First-principles data

## CdMg$_{2}$SeS$_{2}$ in #36
r2SCAN+rVV10 and r2SCAN results
frequency of the strongest IR mode: 341 1/cm
intensity of the strongest infrared line: 461 km/mol
summed IR intensity ΣI_IR: 1904 km/mol
wavenumber of the highest-lying longitudinal polar phonon: 402 1/cm

## Cu$_{2}$SiTe$_{3}$ in #9
r2SCAN+rVV10 and r2SCAN results
frequency of the strongest IR mode: 272 1/cm
intensity of the strongest infrared line: 261 km/mol
summed IR intensity ΣI_IR: 784 km/mol
wavenumber of the highest-lying longitudinal polar phonon: 366 1/cm

## theta-Al$_{2}$O$_{3}$
r2SCAN results
frequency of the strongest IR mode: 514 1/cm
intensity of the strongest infrared line: 722 km/mol
summed IR intensity ΣI_IR: 3827 km/mol
wavenumber of the highest-lying longitudinal polar phonon: 961 1/cm

## CuWO$_{4}$ (copper tungsten oxide) in #2
r2SCAN and HSE06 results
frequency of the strongest IR mode: 643 1/cm
intensity of the strongest infrared line: 1380 km/mol
summed IR intensity ΣI_IR: 5219 km/mol
wavenumber of the highest-lying longitudinal polar phonon: 1034 1/cm

## TiO(IO3)2 in Cmc21
r2SCAN+rVV10 and r2SCAN results
frequency of the strongest IR mode: 532 1/cm
intensity of the strongest infrared line: 2910 km/mol
summed IR intensity ΣI_IR: 12460 km/mol
wavenumber of the highest-lying longitudinal polar phonon: 883 1/cm

## Nd3TaO7 in C2221
r2SCAN results
frequency of the strongest IR mode: 287 1/cm
intensity of the strongest infrared line: 1577 km/mol
summed IR intensity ΣI_IR: 12466 km/mol
wavenumber of the highest-lying longitudinal polar phonon: 843 1/cm

## ScGeSbO$_{6}$ in #102
r2SCAN results
frequency of the strongest IR mode: 442 1/cm
intensity of the strongest infrared line: 2879 km/mol
summed IR intensity ΣI_IR: 8481 km/mol
wavenumber of the highest-lying longitudinal polar phonon: 785 1/cm

## ZnTe in P6422
r2SCAN+rVV10 and r2SCAN results
frequency of the strongest IR mode: 178 1/cm
intensity of the strongest infrared line: 204 km/mol
summed IR intensity ΣI_IR: 390 km/mol
wavenumber of the highest-lying longitudinal polar phonon: 206 1/cm
measured: ZnTe (F-43m): zone-centre LO phonon = 25.5 meV, or 206 cm⁻¹ (300 K)

## MnIn$_{2}$TiO$_{6}$ (manganese indium titanium oxide) in #146
r2SCAN+U and HSE06 results
frequency of the strongest IR mode: 422 1/cm
intensity of the strongest infrared line: 2467 km/mol
summed IR intensity ΣI_IR: 9928 km/mol
wavenumber of the highest-lying longitudinal polar phonon: 691 1/cm

## KClO$_{3}$ in #62
r2SCAN results
frequency of the strongest IR mode: 963 1/cm
intensity of the strongest infrared line: 614 km/mol
summed IR intensity ΣI_IR: 1485 km/mol
wavenumber of the highest-lying longitudinal polar phonon: 1043 1/cm

## Rb$_{3}$InI$_{6}$O$_{18}$ in #2
r2SCAN results
frequency of the strongest IR mode: 676 1/cm
intensity of the strongest infrared line: 2558 km/mol
summed IR intensity ΣI_IR: 14887 km/mol
wavenumber of the highest-lying longitudinal polar phonon: 829 1/cm

## KLiYF$_{5}$ (potassium lithium yttrium fluoride) in #14
r2SCAN results
frequency of the strongest IR mode: 340 1/cm
intensity of the strongest infrared line: 338 km/mol
summed IR intensity ΣI_IR: 2060 km/mol
wavenumber of the highest-lying longitudinal polar phonon: 576 1/cm

## PbZr$_{3}$O$_{8}$ (lead zirconium oxide) in #121
r2SCAN results
frequency of the strongest IR mode: 416 1/cm
intensity of the strongest infrared line: 3602 km/mol
summed IR intensity ΣI_IR: 14119 km/mol
wavenumber of the highest-lying longitudinal polar phonon: 702 1/cm

## Y$_{2}$MgZrO$_{6}$ (yttrium magnesium zirconium oxide) in #14
r2SCAN results
frequency of the strongest IR mode: 288 1/cm
intensity of the strongest infrared line: 1014 km/mol
summed IR intensity ΣI_IR: 9346 km/mol
wavenumber of the highest-lying longitudinal polar phonon: 695 1/cm

## FeOF in #84
r2SCAN+U and HSE06 results
frequency of the strongest IR mode: 446 1/cm
intensity of the strongest infrared line: 647 km/mol
summed IR intensity ΣI_IR: 1948 km/mol
wavenumber of the highest-lying longitudinal polar phonon: 753 1/cm

## NaVS$_{2}$O$_{8}$ in #12
r2SCAN+U and HSE06 results
frequency of the strongest IR mode: 961 1/cm
intensity of the strongest infrared line: 3015 km/mol
summed IR intensity ΣI_IR: 9652 km/mol
wavenumber of the highest-lying longitudinal polar phonon: 1322 1/cm

## VS3O9 in Cc
r2SCAN+U and HSE06 results
frequency of the strongest IR mode: 1166 1/cm
intensity of the strongest infrared line: 3127 km/mol
summed IR intensity ΣI_IR: 11849 km/mol
wavenumber of the highest-lying longitudinal polar phonon: 1386 1/cm

## C2H6KN4O4P in Fdd2
r2SCAN+rVV10 and r2SCAN results
frequency of the strongest IR mode: 3274 1/cm
intensity of the strongest infrared line: 2149 km/mol
summed IR intensity ΣI_IR: 13702 km/mol
wavenumber of the highest-lying longitudinal polar phonon: 3572 1/cm

## InTaF$_{6}$ (indium tantalum fluoride) in #225
r2SCAN results
frequency of the strongest IR mode: 540 1/cm
intensity of the strongest infrared line: 2547 km/mol
summed IR intensity ΣI_IR: 2861 km/mol
wavenumber of the highest-lying longitudinal polar phonon: 631 1/cm

## melilite-type ZnSr$_{2}$Si$_{2}$O$_{7}$
r2SCAN results
frequency of the strongest IR mode: 900 1/cm
intensity of the strongest infrared line: 1481 km/mol
summed IR intensity ΣI_IR: 6827 km/mol
wavenumber of the highest-lying longitudinal polar phonon: 1072 1/cm

## Ba5Ga4Te4S7 in Imm2
r2SCAN+rVV10 and r2SCAN results
frequency of the strongest IR mode: 196 1/cm
intensity of the strongest infrared line: 762 km/mol
summed IR intensity ΣI_IR: 5649 km/mol
wavenumber of the highest-lying longitudinal polar phonon: 393 1/cm

## In$_{2}$Cr$_{3}$F$_{8}$ (indium chromium fluoride) in #2
r2SCAN+U+rVV10 and HSE06 results
frequency of the strongest IR mode: 513 1/cm
intensity of the strongest infrared line: 816 km/mol
summed IR intensity ΣI_IR: 3667 km/mol
wavenumber of the highest-lying longitudinal polar phonon: 594 1/cm

## BaTa$_{2}$F$_{12}$ (barium tantalum fluoride) in #1
r2SCAN results
frequency of the strongest IR mode: 484 1/cm
intensity of the strongest infrared line: 475 km/mol
summed IR intensity ΣI_IR: 3857 km/mol
wavenumber of the highest-lying longitudinal polar phonon: 720 1/cm

## Sn$_{2}$S$_{3}$ (tin sulfide) in #11
r2SCAN+rVV10 and r2SCAN results
frequency of the strongest IR mode: 200 1/cm
intensity of the strongest infrared line: 678 km/mol
summed IR intensity ΣI_IR: 2791 km/mol
wavenumber of the highest-lying longitudinal polar phonon: 326 1/cm